DFT results

formula & symmetry & case & method & remark & result \\
\hline
Au2 Ca1 Mg1 & - & slab model of the (10$\bar{1}$0) surface, film thickness ~9 Å, plane indexed on the ordered lattice, Cu replacing the outermost Au atoms & vdW-DF-C09 & - & density of states within about 0.2 eV of the Fermi energy 0.413 states/eV per atom \\
hexagonal Cu1 Nd1 Si1 & P6$_{3}$/mmc, hexagonal & (11$\bar{2}$0) surface, 4.1 Å thick & PBEsol+SOC & - & vacuum work function 3.6 eV \\
trigonal Ag1 Pt2 S3 & P$\bar{3}$m1, trigonal & - & DFT-PBEsol & - & polycrystalline shear modulus in the Voigt-Reuss-Hill approximation 25.15 GPa; Young's modulus E in the Hill approximation 67.95 GPa; stiffness matrix element C11 143.3 GPa; stiffness matrix element C12 62.96 GPa; stiffness matrix element C13 54.21 GPa; stiffness matrix element C33 84.19 GPa \\
Sc4CoZnGa2 & R-3m & neutral Co-on-Zn antisite, 32-atom cell & DFT-HSE06 & - & density of states within about 0.4 eV of the Fermi energy 0.344 states/eV per atom; electron spin polarization in an energy window around E$_{F}$ -4.42 %; net spin magnetisation per cell 4.516 Bohr magnetons; max. atomic spin moment m$_{s}$ 1.888 Bohr magnetons \\
KSr2RuO5 & Immm & - & PBEsol+DMFT & not the ground state & maximum PM-phase persistent d-shell moment 2.297 Bohr magnetons; largest instantaneous d-shell moment m$_{inst}$ 2.627 Bohr magnetons \\
monoclinic Ru5 Sc6 Sn1 & C2/m, monoclinic & La substitutional on Sc ($\mathrm{La_{Sc}}$) (9-fold site), site fraction 1/12 & HISS & - & density of states within about 0.4 eV of the Fermi energy 0.298 states/eV per atom \\
trigonal Mo1 N2 Ti1 & P$\bar{3}$m1, trigonal & P substitutional on N ($\mathrm{P_{N}}$), site fraction 1/18 & DFT-r2SCAN & - & unit-cell parameter a 2.892 Å; lattice parameter c 5.594 Å; mean distance between the dopant and its 6 nearest neighbours 2.302 Å; relative change in volume per atom 2.999 % \\
monoclinic B1 Ga3 N1 P3 & Cm, monoclinic & - & B3LYP & - & calculated band-gap energy 1.8 eV \\
hexagonal Ga1 La1 Pd2 & P6$_{3}$/mmc, hexagonal & - & DFT-HSE06 & - & density of states within about 0.2 eV of the Fermi energy 0.428 states/eV per atom \\
hexagonal As1 B2 Nb4 Sn1 & P$\bar{6}$m2, hexagonal & (11$\bar{2}$0) surface, 8.3 Å thick & SOGGA & - & density of states within about 0.2 eV of the Fermi energy 0.574 states/eV per atom \\
Mo2CoNiGe2 & Pmc21 & - & DFT-r2SCAN & - & average distance d$_{avg}$ from Ni to the 4 nearest atoms 2.320 Å \\
monoclinic Cu6 Ni5 & C2/m, monoclinic & (100) surface, 12.2 Å thick & WC & - & calculated band-gap energy 0.0 eV \\
orthorhombic Mo1 Re1 S2 Te2 & Imm2, orthorhombic & neutral Te antisite on the S site ($\mathrm{Te_{S}}$) (next to 2 Mo and 1 Re), 24 atoms per supercell, pure elements as reference & LAK & doubtful: it includes the strain energy of another functional's geometry & E$_{form}$ 1.6 eV \\
orthorhombic Cu1 Ge2 P3 & Imm2, orthorhombic & neutral vacant Cu site ($\mathrm{Va_{Cu}}$), 30 atoms per supercell, pure elements as reference & MACE-MPA-0 (machine-learned potential) & - & E$_{form}$ 1.0 eV \\
orthorhombic Al1 Ga5 P5 Sb1 & Pmm2, orthorhombic & neutral vacant P site ($\mathrm{Va_{P}}$) (site 4 of 5), calculated in a cell of 24 atoms & DFT-HSE06 & - & calculated energy separation between the highest filled and lowest empty states 0.000 eV \\
O7 Se1 Te2 & - & vanadium substitutional on Te in a sheet, site fraction 1/8 & DFT-HSE06 & - & E$_{vac}$ − E$_{VBM}$ 8.8 eV \\
WPt4 & C2/m & Cu substituting for Pt, 1 in 24 & PET-OMat-S (machine-learned potential) & - & substitutional energy 0.1 eV \\
rhombohedral Al1 As1 In1 Sb1 & R3m, rhombohedral & (11$\bar{2}$0) surface, 6.5 Å thick & DFT-PBEsol & - & calculated band-gap energy 0.2 eV \\
tetragonal Ge8 In1 Ni6 Tl1 Y4 & I$\bar{4}$2m, tetragonal & - & r2SCAN+rVV10 & - & calculated band-gap energy 0.0 eV \\
monoclinic Pb2 S2 Se1 Sn1 & Pm, monoclinic & As substitutional on S ($\mathrm{As_{S}}$) (site 4 of 4), site fraction 1/8 & vdW-DF3-opt2 & - & substitutional energy 1.5 eV \\
monoclinic C3 N2 Zr5 & C2/m, monoclinic & Nb substitutional on Zr ($\mathrm{Nb_{Zr}}$) (site 3 of 3), site fraction 1/15 & HSEsol & - & density of states within about 0.4 eV of the Fermi energy 0.206 states/eV per atom \\
V4PS8 & F-43m & neutral V vacancy, 26-atom cell, from the pure elements & DFT-PBEsol & - & E$_{form}$ 3.0 eV \\
tetragonal Ba6 Ca1 Mg1 & I4/mmm, tetragonal & (100) surface, 15.9 Å thick & DFT-PBEsol & - & surface formation energy 0.4 J m⁻² \\
orthorhombic Al1 As1 Ga1 Sb1 & Pmm2, orthorhombic & (100) surface, 10.5 Å thick & WC & - & E$_{vac}$ − E$_{VBM}$ 4.6 eV \\
monoclinic Ag2 Br4 Pb1 & C2/m, monoclinic & (010) surface, 11.2 Å thick & vdW-DF2 & - & calculated smallest direct gap 1.916 eV \\
tetragonal Ba1 Ge2 Mn2 & I4/mmm, tetragonal & (101) surface, 7.7 Å thick & DFT-HSE06 & - & density of states within about 0.2 eV of the Fermi energy 0.321 states/eV per atom; electron spin polarization in an energy window around E$_{F}$ 37.57 %; max. atomic spin moment m$_{s}$ 3.627 Bohr magnetons \\
monoclinic ordered La$_{2}$Te$_{0.75}$S$_{2.25}$ & C2, monoclinic & - & DFT-r2SCAN & - & V/N 34 Å³/atom \\
orthorhombic In1 O4 W1 & Cmmm, orthorhombic & neutral vacant W site ($\mathrm{Va_{W}}$), calculated in a cell of 24 atoms & DFT-HSE06 & - & density of states within about 0.4 eV of the Fermi energy 0.174 states/eV per atom \\
monoclinic B2 K4 Li1 Na1 P4 & Cm, monoclinic & - & DFT-PBEsol & - & longitudinal sound velocity v$_{l}$ (polycrystalline) 4.454 km s⁻¹; polycrystalline shear wave velocity 2.356 km s⁻¹; θ$_{D}$ from elastic constants 267.9 K \\
rhombohedral Pt1 S8 Sn3 & R$\bar{3}$m, rhombohedral & neutral Sn antisite on the S site ($\mathrm{Sn_{S}}$) (next to 1 Pt and 2 Sn), calculated in a cell of 24 atoms & r2SCAN+rVV10 & - & calculated energy separation between the highest filled and lowest empty states 0.116 eV \\
Sc2Ta3C4 & C2/m & (001) surface, 20.6 Å film & DFT-HSE06 & doubtful: it includes the strain energy of another functional's geometry & surface formation energy 1.8 J m⁻² \\
Ge2Si2C & Cm & (010) surface, 7.2 Å film & DFT-r2SCAN & - & average nearest-neighbor distance 2.022 Å; extent of the slab's atomic coordinates along the surface normal 6.321 Å; minimum distance between any two atoms 1.781 Å \\